Calculated properties

crystal  system  theory  remark  C_Q(⁶⁷Zn) [MHz]
InGaZnO4 in the amorphous phase  Zn atom (bonded to 5 O at 2.02 to 2.18 Å), defect-free, quenched sample 5  HSE06 on r²SCAN geometries  such values missed their lab check; a learned potential made the glass  20.9